Compound; Symmetry; Theory; Result
La3Au4In2; C2/m; r²SCAN; "ε″ (interband, 3 eV) 8.0; ε″ (interband, 5 eV) 7.5"
MnAlSi; I4mm; GW (G0W0@r2SCAN); "quasiparticle renormalization factor Z at the VBM 0.69; Z(CBM) 0.71"
NaZn4AsP2; R-3m; r²SCAN; "dNN(Zn–P) 2.35 Å; dNN(Zn–As) 2.58 Å; dNN(Na–P) 3.04 Å"
PtZn2Ga; C2/m; r²SCAN; "CIELAB lightness 77; a* coordinate in CIELAB color space 0.00; CIELAB b* (+ yellow, − blue) -2; CIE 1976 a,b chroma 2"